DFT results

Q: What does r²SCAN give for the (010) surface of Ir5PtBeZnAl4 (Imm2)?
A: The E_ad (intact H2O, r2SCAN) is -0.50 eV.